Relaxed structures from a DFT study of an adlayer of CuCp on Al/Cu-terminated θ-CuAl2(101)

They can include metastable forms and reference structures, such as a clean host or a free molecule. Learned potentials proposed many of the starting structures, and made any amorphous part.

A slab (Al64C25Cu37H25), relaxed in rev-vdW-DF2 with the first 40 atoms held:
151
Lattice="14.366 0 0 -5.9777 13.0633 0 0 0 25" pbc="T T F"
Al 4.841 0.175 6
Al 9.481 1.808 6
Al -0.245 3.441 6
Al 4.395 5.074 6
Al 9.035 6.707 6
Al -0.691 8.339 6
Al 3.949 9.972 6
Al 8.589 11.605 6
Cu 0.677 1.055 6.348
Cu 5.317 2.688 6.348
Cu 9.958 4.321 6.348
Cu 0.232 5.954 6.348
Cu 4.872 7.587 6.348
Cu 9.512 9.22 6.348
Cu -0.214 10.852 6.348
Cu 4.426 12.485 6.348
Al 12.49 0.901 6.696
Al 2.764 2.534 6.696
Al 7.404 4.167 6.696
Al -2.322 5.8 6.696
Al 2.318 7.433 6.696
Al 6.958 9.066 6.696
Al -2.768 10.699 6.696
Al 1.872 12.332 6.696
Al 7.045 1.556 7.896
Al 11.685 3.189 7.896
Al 1.959 4.822 7.896
Al 6.599 6.455 7.896
Al -3.127 8.088 7.896
Al 1.513 9.721 7.896
Al 6.153 11.353 7.896
Al -3.573 12.986 7.896
Cu 4.492 1.402 8.244
Cu 9.132 3.035 8.244
Cu -0.594 4.668 8.244
Cu 4.046 6.301 8.244
Cu 8.686 7.934 8.244
Cu -1.04 9.567 8.244
Cu 3.6 11.2 8.244
Cu 8.24 12.833 8.244
Al 10.006 0.646 8.601
Al 0.328 2.286 8.577
Al 4.913 3.914 8.609
Al 9.6 5.556 8.578
Al -0.152 7.17 8.623
Al 4.51 8.827 8.576
Al 9.112 10.441 8.603
Al -0.545 12.08 8.601
Al 12.464 0.876 9.699
Al 7.367 4.163 9.69
Al -2.796 10.675 9.696
Al 2.75 2.467 9.782
Al -2.337 5.735 9.792
Al 2.301 7.436 9.761
Al 6.941 8.999 9.788
Al 1.89 12.267 9.806
Cu 3.664 0.087 10.112
Cu -1.426 3.358 10.118
Cu 7.834 6.638 10.134
Cu 8.254 1.775 10.244
Cu 2.776 9.87 10.159
Cu 7.339 11.549 10.229
Al 10.43 3.206 10.301
Cu 3.165 5.053 10.258
Al 5.293 6.614 10.333
Cu -1.929 8.301 10.258
Al 0.281 9.711 10.313
Al -4.83 12.978 10.318
Al 5.712 1.491 10.517
Al 0.625 4.739 10.518
Al 9.889 8.009 10.517
Al 4.802 11.237 10.571
Al 10.007 0.586 11.557
Al 4.893 3.861 11.556
Al -0.223 7.098 11.597
Al 9.061 10.404 11.587
Al 0.199 2.164 11.651
Al 9.448 5.439 11.665
Al -0.695 12.007 11.682
Cu 6.92 5.296 11.95
Cu 12.043 1.997 11.954
Cu 2.334 3.527 12.042
Cu -3.204 11.78 11.955
Cu 7.432 0.321 12.065
Cu -2.783 6.804 12.057
Cu 1.788 8.535 12.084
Al 4.248 8.849 12.091
Cu 6.518 10.081 12.055
Al 2.769 1.137 12.304
Al 7.288 2.938 12.328
Al 11.998 4.409 12.315
Al 1.837 10.99 12.327
Al 2.181 6.152 12.35
Al 6.85 7.701 12.394
Al -2.971 9.404 12.354
Al 6.446 12.701 12.355
Cu 9.833 3.042 12.639
Cu -0.463 9.588 12.604
Cu 4.716 6.28 12.656
Cu -5.358 12.868 12.698
Cu 2.672 9.652 14.14
H 6.54 0.324 14.443
C 7.336 1.067 14.424
C 2.143 5.625 14.443
C 7.125 2.494 14.468
H 1.28 3.551 14.483
C 2.166 4.184 14.463
H 10.204 7.146 14.466
C -3.206 7.668 14.476
C -3.05 9.097 14.492
C 6.44 12.395 14.503
C 8.711 0.821 14.557
C 3.492 3.761 14.641
C 3.519 6.058 14.629
C -1.932 7.083 14.619
H 5.733 10.263 14.575
C 6.566 10.961 14.59
H 3.196 12.901 14.559
C 9.389 2.067 14.701
H 3.818 2.725 14.71
H 6.176 2.965 14.712
C 8.417 3.098 14.671
C 4.324 4.908 14.749
H -1.726 6.017 14.686
C -0.973 8.118 14.742
C -1.634 9.361 14.663
C 7.779 12.933 14.669
H 1.278 6.215 14.751
H 8.309 9.626 14.831
H -3.835 9.8 14.766
C 7.912 10.637 14.761
C 8.669 11.843 14.816
H 5.541 12.956 14.761
H -0.383 0.918 14.858
H 8.588 4.154 14.874
H 3.813 7.078 14.86
H 0.095 7.992 14.9
H -1.21 10.336 14.903
H 10.44 2.194 14.957
H 5.392 4.917 14.956
H -4.637 11.928 15.052
H 4.231 11.447 15.785
C 3.455 10.696 15.891
H 4.641 8.792 16.038
C 3.672 9.287 16.021
C 2.068 10.943 16.094
H 1.589 11.918 16.084
C 2.407 8.684 16.308
C 1.435 9.708 16.362
H 2.237 7.63 16.507
H 0.38 9.57 16.579

A slab (Al64C25Cu37H25), relaxed in rev-vdW-DF2 with the first 40 atoms held:
151
Lattice="14.366 0 0 -5.9777 13.0633 0 0 0 25" pbc="T T F"
Al 4.841 0.175 6
Al 9.481 1.808 6
Al -0.245 3.441 6
Al 4.395 5.074 6
Al 9.035 6.707 6
Al -0.691 8.339 6
Al 3.949 9.972 6
Al 8.589 11.605 6
Cu 0.677 1.055 6.348
Cu 5.317 2.688 6.348
Cu 9.958 4.321 6.348
Cu 0.232 5.954 6.348
Cu 4.872 7.587 6.348
Cu 9.512 9.22 6.348
Cu -0.214 10.852 6.348
Cu 4.426 12.485 6.348
Al 12.49 0.901 6.696
Al 2.764 2.534 6.696
Al 7.404 4.167 6.696
Al -2.322 5.8 6.696
Al 2.318 7.433 6.696
Al 6.958 9.066 6.696
Al -2.768 10.699 6.696
Al 1.872 12.332 6.696
Al 7.045 1.556 7.896
Al 11.685 3.189 7.896
Al 1.959 4.822 7.896
Al 6.599 6.455 7.896
Al -3.127 8.088 7.896
Al 1.513 9.721 7.896
Al 6.153 11.353 7.896
Al -3.573 12.986 7.896
Cu 4.492 1.402 8.244
Cu 9.132 3.035 8.244
Cu -0.594 4.668 8.244
Cu 4.046 6.301 8.244
Cu 8.686 7.934 8.244
Cu -1.04 9.567 8.244
Cu 3.6 11.2 8.244
Cu 8.24 12.833 8.244
Al 10.009 0.645 8.603
Al 0.329 2.286 8.576
Al 4.916 3.914 8.609
Al 9.601 5.556 8.578
Al -0.149 7.169 8.623
Al 4.512 8.827 8.575
Al 9.114 10.44 8.604
Al -0.543 12.079 8.6
Al 12.466 0.875 9.7
Al 7.37 4.161 9.692
Al -2.793 10.674 9.696
Al 2.752 2.467 9.78
Al -2.336 5.734 9.788
Al 2.303 7.434 9.761
Al 6.942 8.998 9.786
Al 1.891 12.264 9.805
Cu 3.668 0.085 10.11
Cu -1.424 3.358 10.118
Cu 7.838 6.637 10.134
Cu 8.258 1.772 10.244
Cu 2.779 9.869 10.159
Cu 7.342 11.547 10.228
Al 10.432 3.207 10.305
Cu 3.171 5.052 10.259
Al 5.298 6.614 10.331
Cu -1.926 8.297 10.254
Al 0.283 9.708 10.317
Al -4.827 12.975 10.318
Al 5.717 1.487 10.521
Al 0.628 4.739 10.517
Al 9.891 8.012 10.52
Al 4.805 11.239 10.572
Al 10.012 0.587 11.563
Al 0.206 2.163 11.647
Al 4.903 3.857 11.555
Al -0.221 7.097 11.601
Al 9.066 10.404 11.592
Al 9.454 5.442 11.67
Al -0.69 12.005 11.686
Cu 12.051 1.997 11.954
Cu 2.34 3.525 12.039
Cu 6.926 5.294 11.95
Cu -3.2 11.779 11.952
Cu 7.437 0.315 12.063
Cu -2.78 6.806 12.052
Cu 1.796 8.528 12.083
Al 4.256 8.848 12.09
Cu 6.524 10.078 12.051
Al 2.78 1.136 12.298
Al 7.303 2.936 12.333
Al 12.011 4.414 12.315
Al 1.848 10.986 12.329
Al 2.185 6.146 12.351
Al 6.857 7.699 12.394
Al -2.953 9.405 12.353
Al 6.456 12.698 12.356
Cu 9.85 3.048 12.646
Cu 4.72 6.277 12.65
Cu -0.442 9.588 12.618
Cu -5.345 12.874 12.702
Cu 2.688 9.636 14.136
C 7.37 1.077 14.442
C 2.159 5.591 14.439
H 6.56 0.349 14.463
C 7.187 2.507 14.476
H 1.317 3.509 14.482
C 2.197 4.15 14.455
H 10.195 7.22 14.486
C -3.201 7.716 14.498
C -3.005 9.139 14.5
C 6.459 12.379 14.504
C 8.74 0.803 14.569
C 3.529 3.74 14.627
C 3.532 6.037 14.621
C -1.944 7.096 14.643
H 5.8 10.232 14.59
C 6.616 10.95 14.602
H 3.205 12.875 14.57
C 9.443 2.036 14.702
H 3.867 2.707 14.691
H 6.255 3 14.743
C 8.495 3.088 14.666
C 4.349 4.895 14.735
H -1.768 6.025 14.714
C -1.581 9.365 14.663
C 7.785 12.948 14.667
H -0.401 0.939 14.85
H 1.289 6.17 14.755
C -0.956 8.104 14.755
H 8.387 9.654 14.849
H -3.768 9.867 14.767
C 7.969 10.656 14.774
C 8.7 11.879 14.821
H 5.548 12.921 14.763
H 10.499 2.143 14.947
H 8.687 4.138 14.877
H 5.418 4.916 14.935
H 3.819 7.059 14.854
H 0.108 7.95 14.913
H -1.132 10.329 14.906
H -4.609 11.989 15.06
H 4.27 11.41 15.771
C 3.491 10.663 15.882
H 4.671 8.753 16.012
C 3.703 9.252 16.006
C 2.107 10.915 16.099
H 1.632 11.892 16.097
C 2.439 8.654 16.305
C 1.471 9.682 16.37
H 2.266 7.6 16.503
H 0.418 9.547 16.598

A slab (Al64C25Cu37H25), relaxed in rev-vdW-DF2 with the first 40 atoms held:
151
Lattice="14.366 0 0 -5.9777 13.0633 0 0 0 25" pbc="T T F"
Al 4.841 0.175 6
Al 9.481 1.808 6
Al -0.245 3.441 6
Al 4.395 5.074 6
Al 9.035 6.707 6
Al -0.691 8.339 6
Al 3.949 9.972 6
Al 8.589 11.605 6
Cu 0.677 1.055 6.348
Cu 5.317 2.688 6.348
Cu 9.958 4.321 6.348
Cu 0.232 5.954 6.348
Cu 4.872 7.587 6.348
Cu 9.512 9.22 6.348
Cu -0.214 10.852 6.348
Cu 4.426 12.485 6.348
Al 12.49 0.901 6.696
Al 2.764 2.534 6.696
Al 7.404 4.167 6.696
Al -2.322 5.8 6.696
Al 2.318 7.433 6.696
Al 6.958 9.066 6.696
Al -2.768 10.699 6.696
Al 1.872 12.332 6.696
Al 7.045 1.556 7.896
Al 11.685 3.189 7.896
Al 1.959 4.822 7.896
Al 6.599 6.455 7.896
Al -3.127 8.088 7.896
Al 1.513 9.721 7.896
Al 6.153 11.353 7.896
Al -3.573 12.986 7.896
Cu 4.492 1.402 8.244
Cu 9.132 3.035 8.244
Cu -0.594 4.668 8.244
Cu 4.046 6.301 8.244
Cu 8.686 7.934 8.244
Cu -1.04 9.567 8.244
Cu 3.6 11.2 8.244
Cu 8.24 12.833 8.244
Al 10.005 0.665 8.596
Al 0.275 2.268 8.621
Al 4.948 3.893 8.596
Al 9.604 5.546 8.587
Al -0.104 7.18 8.592
Al 4.47 8.806 8.637
Al 9.15 10.444 8.586
Al -0.556 12.056 8.595
Al -2.346 5.772 9.722
Al 6.965 9.069 9.736
Al 12.436 0.859 9.785
Al 2.749 2.414 9.847
Al 7.389 4.176 9.757
Al 2.317 7.32 9.845
Al -2.791 10.642 9.778
Al 1.841 12.337 9.757
Cu 3.646 0.047 10.08
Cu 3.196 4.917 10.143
Cu 7.823 6.635 10.113
Cu -1.883 8.249 10.133
Cu 8.266 1.774 10.23
Cu 7.435 11.58 10.184
Al 5.795 1.577 10.342
Cu -1.494 3.394 10.283
Al 0.748 4.628 10.341
Cu 2.745 9.946 10.329
Al 4.95 11.326 10.297
Al -4.802 13.009 10.374
Al 5.264 6.433 10.496
Al 9.915 8.035 10.467
Al 0.203 9.575 10.514
Al 10.219 3.342 10.578
Al 9.871 0.547 11.607
Al -0.219 6.966 11.596
Al 4.56 8.748 11.608
Al 9.121 10.296 11.618
Al -0.763 11.977 11.617
Al 4.817 3.924 11.743
Al 0.117 2.097 11.774
Cu 11.88 2.018 12.024
Cu 6.883 5.33 12.038
Al 9.365 5.698 11.992
Cu -2.795 6.959 11.974
Cu 7.25 0.411 12.093
Cu 4.162 1.479 12.108
Cu 1.946 8.339 12.096
Cu 6.604 10.21 12.066
Cu -3.228 11.86 12.077
Cu 2.348 3.315 12.206
Al 7.413 3.005 12.31
Al 2.283 5.859 12.324
Al 7.154 7.845 12.271
Al -2.685 9.432 12.333
Al 1.644 11.038 12.322
Al 11.868 4.592 12.426
Al 6.231 12.672 12.414
Cu 4.208 11.133 12.57
Cu -5.699 12.553 12.607
Cu 0.1 4.564 12.672
Al 2.136 0.956 13.326
Cu 7.979 6.381 13.987
C 7.381 0.984 14.307
H 8.216 0.29 14.358
C 7.554 2.438 14.369
H 0.769 8.534 14.421
C 1.683 9.126 14.391
C 1.718 10.571 14.435
C 2.998 8.643 14.52
H 8.525 2.902 14.574
H 3.296 7.597 14.571
C 3.116 10.937 14.624
C 6.053 0.709 14.689
C 11.487 3.916 14.702
H 10.399 3.959 14.715
C -2.018 5.047 14.666
H -2.321 6.092 14.673
C 3.876 9.755 14.663
H -0.389 12.788 14.724
C 6.305 2.974 14.833
C -0.667 4.574 14.778
H 4.946 9.699 14.847
H 0.891 11.164 14.826
C 12.296 2.754 14.882
H 3.474 11.919 14.932
H 11.919 1.738 14.973
C 5.398 1.927 14.987
C -0.733 3.163 14.952
H 6.094 4.033 14.963
H 0.186 5.204 15.035
H 8.309 10.862 14.967
H 13.856 0.434 15.088
H 0.13 2.527 15.108
C -5.295 11.622 15.136
C -5.518 13.009 15.123
H 9.444 8.579 15.24
H 4.355 2.038 15.275
C 1.729 0.607 15.41
H 6.753 8.7 15.447
C 8.785 7.758 15.511
H -3.451 10.412 15.521
C -3.93 11.387 15.455
C 7.363 7.816 15.612
C -3.302 12.61 15.653
C 9.187 6.43 15.828
H 1.806 1.59 15.882
H 10.209 6.072 15.901
H -2.263 12.757 15.941
C 6.889 6.526 15.994
C 8.014 5.67 16.129
H 5.849 6.254 16.157
H 7.994 4.63 16.443

A slab (Al64C25Cu37H25), relaxed in rev-vdW-DF2 with the first 40 atoms held:
151
Lattice="14.366 0 0 -5.9777 13.0633 0 0 0 25" pbc="T T F"
Al 4.841 0.175 6
Al 9.481 1.808 6
Al -0.245 3.441 6
Al 4.395 5.074 6
Al 9.035 6.707 6
Al -0.691 8.339 6
Al 3.949 9.972 6
Al 8.589 11.605 6
Cu 0.677 1.055 6.348
Cu 5.317 2.688 6.348
Cu 9.958 4.321 6.348
Cu 0.232 5.954 6.348
Cu 4.872 7.587 6.348
Cu 9.512 9.22 6.348
Cu -0.214 10.852 6.348
Cu 4.426 12.485 6.348
Al 12.49 0.901 6.696
Al 2.764 2.534 6.696
Al 7.404 4.167 6.696
Al -2.322 5.8 6.696
Al 2.318 7.433 6.696
Al 6.958 9.066 6.696
Al -2.768 10.699 6.696
Al 1.872 12.332 6.696
Al 7.045 1.556 7.896
Al 11.685 3.189 7.896
Al 1.959 4.822 7.896
Al 6.599 6.455 7.896
Al -3.127 8.088 7.896
Al 1.513 9.721 7.896
Al 6.153 11.353 7.896
Al -3.573 12.986 7.896
Cu 4.492 1.402 8.244
Cu 9.132 3.035 8.244
Cu -0.594 4.668 8.244
Cu 4.046 6.301 8.244
Cu 8.686 7.934 8.244
Cu -1.04 9.567 8.244
Cu 3.6 11.2 8.244
Cu 8.24 12.833 8.244
Al 10.029 0.64 8.6
Al 0.34 2.287 8.585
Al 4.915 3.916 8.615
Al 9.588 5.547 8.582
Al -0.145 7.17 8.627
Al 4.52 8.832 8.578
Al 9.11 10.441 8.611
Al -0.574 12.079 8.579
Al 12.471 0.879 9.709
Al 7.368 4.135 9.73
Al -2.796 10.687 9.7
Al 1.873 12.261 9.715
Al 2.763 2.487 9.802
Al -2.346 5.741 9.767
Al 2.303 7.444 9.767
Al 6.944 8.979 9.803
Cu 3.671 0.097 10.116
Cu -1.428 3.359 10.107
Cu 8.256 1.749 10.163
Cu 7.833 6.612 10.166
Cu -1.933 8.31 10.245
Cu 2.779 9.88 10.156
Cu 7.341 11.548 10.237
Al 10.403 3.192 10.348
Cu 3.188 5.059 10.289
Al 5.311 6.569 10.344
Al 0.266 9.766 10.325
Al -4.825 12.988 10.317
Al 5.718 1.527 10.522
Al 0.634 4.753 10.523
Al 9.884 8.019 10.518
Al 4.808 11.241 10.567
Al 9.951 0.59 11.592
Al 0.205 2.183 11.645
Al 4.947 3.837 11.604
Al -0.223 7.123 11.587
Al 9.063 10.414 11.598
Al 9.485 5.456 11.685
Al -0.714 12.054 11.76
Cu 7.397 0.316 11.922
Cu 12.021 2.006 11.95
Cu 6.984 5.221 12.035
Cu -2.77 6.821 12.044
Cu -3.208 11.794 11.959
Cu 2.35 3.55 12.074
Cu 1.776 8.587 12.063
Al 4.246 8.824 12.086
Cu 6.518 10.064 12.057
Al 2.786 1.151 12.308
Al 12.116 4.444 12.28
Al 1.863 11.068 12.333
Al 6.429 12.708 12.341
Al 2.179 6.203 12.355
Al 6.839 7.67 12.405
Al -2.957 9.416 12.35
Al 7.438 2.853 12.457
Cu -0.45 9.622 12.628
Cu 4.72 6.231 12.654
Cu -5.358 12.898 12.691
Cu 9.953 3.207 12.776
Cu 2.673 9.671 14.093
C 2.091 4.266 14.441
C 2.073 5.709 14.447
H 7.743 0.955 14.454
H 1.201 3.637 14.462
H 10.221 7.134 14.462
C -3.195 7.668 14.478
C -3.056 9.1 14.484
C 6.476 12.438 14.485
C 7.968 2.015 14.587
C 3.418 3.836 14.599
C 3.45 6.132 14.638
C -1.917 7.1 14.64
H 5.754 10.313 14.569
C 6.591 11.006 14.586
C 7.819 12.97 14.648
C 9.309 2.56 14.721
H 3.741 2.798 14.66
C 4.257 4.981 14.717
H -1.698 6.037 14.708
C -1.645 9.382 14.668
H -0.34 0.953 14.843
H 10.203 1.942 14.818
H 1.211 6.299 14.756
C -0.97 8.147 14.765
H 8.322 9.659 14.838
H -3.852 9.793 14.75
C 7.934 10.673 14.761
C 8.7 11.875 14.809
H 5.584 13.008 14.752
H 5.323 4.976 14.922
H 3.754 7.151 14.866
H 0.096 8.036 14.937
H -1.238 10.365 14.907
C 7.06 3.004 15.045
H -4.606 11.953 15.045
H 5.982 2.872 15.105
C 9.162 3.867 15.272
C 7.798 4.142 15.44
H 9.983 4.538 15.522
H 4.139 11.708 15.487
C 3.411 10.935 15.702
H 1.486 12.078 15.736
H 7.382 5.085 15.792
C 2.013 11.135 15.866
C 3.692 9.556 15.98
H 4.678 9.102 16.051
C 2.452 8.927 16.317
C 1.432 9.904 16.257
H 0.383 9.739 16.485
H 2.328 7.89 16.622

A slab (Al64C30Cu38H30), relaxed in rev-vdW-DF2 with the first 40 atoms held:
162
Lattice="14.366 0 0 -5.9777 13.0633 0 0 0 25" pbc="T T F"
Al 4.841 0.175 6
Al 9.481 1.808 6
Al -0.245 3.441 6
Al 4.395 5.074 6
Al 9.035 6.707 6
Al -0.691 8.339 6
Al 3.949 9.972 6
Al 8.589 11.605 6
Cu 0.677 1.055 6.348
Cu 5.317 2.688 6.348
Cu 9.958 4.321 6.348
Cu 0.232 5.954 6.348
Cu 4.872 7.587 6.348
Cu 9.512 9.22 6.348
Cu -0.214 10.852 6.348
Cu 4.426 12.485 6.348
Al 12.49 0.901 6.696
Al 2.764 2.534 6.696
Al 7.404 4.167 6.696
Al -2.322 5.8 6.696
Al 2.318 7.433 6.696
Al 6.958 9.066 6.696
Al -2.768 10.699 6.696
Al 1.872 12.332 6.696
Al 7.045 1.556 7.896
Al 11.685 3.189 7.896
Al 1.959 4.822 7.896
Al 6.599 6.455 7.896
Al -3.127 8.088 7.896
Al 1.513 9.721 7.896
Al 6.153 11.353 7.896
Al -3.573 12.986 7.896
Cu 4.492 1.402 8.244
Cu 9.132 3.035 8.244
Cu -0.594 4.668 8.244
Cu 4.046 6.301 8.244
Cu 8.686 7.934 8.244
Cu -1.04 9.567 8.244
Cu 3.6 11.2 8.244
Cu 8.24 12.833 8.244
Al 10.028 0.64 8.614
Al 0.316 2.288 8.585
Al 4.915 3.914 8.603
Al 9.621 5.551 8.596
Al -0.15 7.175 8.605
Al 4.518 8.822 8.577
Al 9.1 10.442 8.6
Al -0.552 12.081 8.591
Al 7.373 4.155 9.682
Al 2.304 7.426 9.737
Al -2.806 10.687 9.676
Al 12.467 0.898 9.752
Al 2.748 2.47 9.783
Al -2.324 5.76 9.786
Al 6.942 8.998 9.786
Al 1.88 12.256 9.805
Cu 3.658 0.096 10.108
Cu -1.441 3.359 10.141
Cu 7.848 6.634 10.122
Cu 2.777 9.867 10.136
Cu 8.247 1.736 10.201
Cu 7.33 11.563 10.238
Cu 3.172 5.038 10.25
Al 5.303 6.577 10.33
Cu -1.923 8.322 10.251
Al 0.282 9.706 10.296
Al -4.839 13.018 10.303
Al 10.414 3.166 10.373
Al 5.713 1.49 10.52
Al 0.63 4.723 10.525
Al 9.892 8.018 10.51
Al 4.788 11.249 10.564
Al 4.938 3.846 11.539
Al 9.984 0.622 11.602
Al -0.197 7.094 11.552
Al 9.054 10.405 11.562
Al -0.706 11.983 11.64
Al 0.2 2.197 11.706
Al 9.471 5.452 11.691
Cu 6.955 5.286 11.936
Cu -3.229 11.807 11.931
Cu 1.808 8.529 12.041
Al 4.272 8.785 11.996
Cu 6.507 10.059 12.049
Cu 7.416 0.31 12.06
Cu 12.072 2.008 12.084
Cu 2.363 3.535 12.052
Cu -2.768 6.87 12.064
Al 2.738 1.141 12.324
Al 7.452 2.962 12.27
Al 12.114 4.497 12.272
Al 2.224 6.167 12.326
Al -2.971 9.453 12.328
Al 1.811 10.966 12.296
Al 6.395 12.673 12.338
Al 6.877 7.68 12.363
Cu -0.449 9.563 12.582
Cu 4.767 6.24 12.668
Cu -5.412 12.85 12.652
Cu 9.995 3.149 12.842
Cu 2.745 9.604 14.07
H 5.947 0.663 14.212
C 6.914 1.165 14.263
Cu 12.229 3.262 14.294
C 7.089 2.587 14.372
H 1.333 3.59 14.442
C 2.217 4.226 14.433
C 2.182 5.668 14.411
H -1.505 6.164 14.449
H 10.35 7.125 14.394
C -1.781 7.212 14.421
C -3.098 7.713 14.366
C 6.415 12.219 14.438
C 8.172 0.554 14.465
C -3.038 9.149 14.47
H 5.681 10.102 14.537
C 6.526 10.785 14.515
H 2.384 12.551 14.516
H 6.287 3.286 14.59
C 3.544 3.813 14.623
C 3.553 6.112 14.605
C -0.886 8.307 14.588
C -1.643 9.499 14.63
C 7.762 12.743 14.598
C 9.126 1.565 14.735
H 3.88 2.78 14.698
C 8.483 2.82 14.678
C 4.367 4.969 14.735
H 1.32 6.263 14.719
C 7.872 10.448 14.691
H 5.521 12.776 14.722
H 13.967 0.724 14.791
H 3.834 7.133 14.842
H 0.181 8.237 14.786
H 8.258 9.433 14.774
H -3.865 9.779 14.786
C 8.637 11.646 14.751
H -1.273 10.487 14.903
H 10.17 1.405 14.985
H 8.893 3.779 14.996
H 5.426 4.996 14.98
H -4.665 11.726 14.966
H 3.965 11.471 15.695
H -0.249 5.013 15.791
H 0.197 2.366 15.929
C -1.009 4.253 15.946
C 3.264 10.656 15.859
C -0.774 2.849 16.01
H 4.63 8.867 15.988
C 3.618 9.268 16.004
C 11.978 4.481 16.23
C 1.896 10.787 16.244
C 12.354 2.213 16.326
H 11.488 5.45 16.279
H 1.328 11.715 16.264
H 12.21 1.149 16.497
C 11.367 3.225 16.47
C 2.458 8.582 16.478
C 1.419 9.519 16.63
H 10.329 3.062 16.746
H 2.401 7.521 16.714
H 0.41 9.299 16.974

A slab (Al64C30Cu38H30), relaxed in rev-vdW-DF2 with the first 40 atoms held:
162
Lattice="14.366 0 0 -5.9777 13.0633 0 0 0 25" pbc="T T F"
Al 4.841 0.175 6
Al 9.481 1.808 6
Al -0.245 3.441 6
Al 4.395 5.074 6
Al 9.035 6.707 6
Al -0.691 8.339 6
Al 3.949 9.972 6
Al 8.589 11.605 6
Cu 0.677 1.055 6.348
Cu 5.317 2.688 6.348
Cu 9.958 4.321 6.348
Cu 0.232 5.954 6.348
Cu 4.872 7.587 6.348
Cu 9.512 9.22 6.348
Cu -0.214 10.852 6.348
Cu 4.426 12.485 6.348
Al 12.49 0.901 6.696
Al 2.764 2.534 6.696
Al 7.404 4.167 6.696
Al -2.322 5.8 6.696
Al 2.318 7.433 6.696
Al 6.958 9.066 6.696
Al -2.768 10.699 6.696
Al 1.872 12.332 6.696
Al 7.045 1.556 7.896
Al 11.685 3.189 7.896
Al 1.959 4.822 7.896
Al 6.599 6.455 7.896
Al -3.127 8.088 7.896
Al 1.513 9.721 7.896
Al 6.153 11.353 7.896
Al -3.573 12.986 7.896
Cu 4.492 1.402 8.244
Cu 9.132 3.035 8.244
Cu -0.594 4.668 8.244
Cu 4.046 6.301 8.244
Cu 8.686 7.934 8.244
Cu -1.04 9.567 8.244
Cu 3.6 11.2 8.244
Cu 8.24 12.833 8.244
Al 10.032 0.659 8.584
Al 0.274 2.292 8.595
Al 4.946 3.903 8.593
Al 9.618 5.545 8.612
Al -0.112 7.183 8.623
Al 9.138 10.438 8.596
Al -0.557 12.062 8.588
Al 4.437 8.81 8.663
Al 12.49 0.825 9.722
Al 1.863 12.347 9.746
Al 2.737 2.43 9.831
Al 7.396 4.122 9.772
Al -2.348 5.781 9.756
Al 6.917 9.06 9.801
Al -2.798 10.653 9.784
Al 2.288 7.379 9.868
Cu 3.638 0.057 10.066
Cu 3.195 4.949 10.129
Cu 7.846 6.639 10.139
Cu 7.421 11.537 10.139
Cu 8.32 1.745 10.17
Cu -1.503 3.332 10.247
Cu -1.884 8.284 10.176
Al 5.811 1.661 10.331
Al -4.803 13.043 10.336
Al 0.719 4.725 10.386
Al 5.319 6.422 10.427
Cu 2.754 9.983 10.396
Al 4.936 11.51 10.358
Al 9.914 8.173 10.476
Al 0.18 9.668 10.534
Al 10.389 3.095 10.638
Al -0.784 12.091 11.641
Al 0.233 2.249 11.664
Al 4.895 3.922 11.722
Al 9.527 5.541 11.732
Al -0.213 7.007 11.664
Al 4.552 8.728 11.714
Al 9.036 10.495 11.785
Al 9.779 0.561 11.926
Cu 7.232 0.516 12.024
Cu 12.102 1.599 12.034
Cu 7.019 5.271 12.036
Cu -2.802 6.998 12.047
Cu 4.15 1.488 12.095
Cu 2.405 3.407 12.12
Cu 6.49 10.345 12.099
Cu -3.273 11.964 12.08
Cu 1.888 8.456 12.165
Al 12.147 4.607 12.323
Al 7.14 7.854 12.338
Cu 8.15 12.919 12.309
Al 7.614 2.942 12.397
Al 2.512 5.987 12.365
Al -2.702 9.53 12.373
Al 1.559 11.186 12.402
Cu 4.052 11.066 12.556
Cu 0.344 4.775 12.797
Cu 4.971 6.516 12.924
Cu 9.552 8.24 13.039
Al 2.087 1.016 13.38
Al 5.966 12.541 13.445
H 0.13 8.795 14.287
C 1.083 9.323 14.342
H 11.452 3.183 14.387
C 12.134 4.038 14.367
H -0.288 2.905 14.5
C -0.782 3.877 14.502
C 2.359 8.738 14.466
C 1.224 10.75 14.478
H 5.584 4.86 14.581
H 2.565 7.678 14.598
C 3.31 9.778 14.706
C 2.623 11.006 14.737
H 5.51 0.489 14.824
C 4.899 5.679 14.834
H 7.627 8.861 14.756
H -4.795 10.7 14.762
H 0.413 11.423 14.754
C 11.823 5.331 14.913
C 8.684 8.624 14.909
H 4.359 9.602 14.931
H 2.93 4.561 14.95
H 10.829 5.768 14.964
H 3.026 11.976 15.014
C 4.454 0.617 15.058
C -0.274 5.076 15.06
H -2.308 11.584 15.118
C 3.813 1.858 15.232
H 4.288 2.834 15.184
C 9.649 9.688 15.155
C -2.482 12.653 15.219
C 3.547 5.382 15.312
C -1.364 5.964 15.289
H 0.757 5.249 15.366
C 2.244 0.189 15.495
C 2.434 1.62 15.494
C 5.664 12.343 15.507
H 6.376 7.188 15.644
H 5.129 11.398 15.609
H 9.973 0.817 15.657
C 5.372 6.772 15.669
H -1.286 6.979 15.677
C 9.112 7.5 15.723
C 11.024 0.567 15.801
H 1.704 2.361 15.819
H 8.585 6.55 15.805
H -4.654 12.737 15.755
H 7.764 11.639 15.92
C 7.05 12.461 15.925
C -3.759 9.206 16.042
C 12.001 1.407 16.312
C 3.243 6.258 16.336
C 13.233 0.693 16.383
C 10.269 7.864 16.393
H -2.9 9.758 16.421
H 11.858 2.443 16.614
C 4.367 7.123 16.551
H -0.198 1.1 16.766
H 2.304 6.306 16.889
H 10.842 7.227 17.065
H 4.417 7.917 17.296
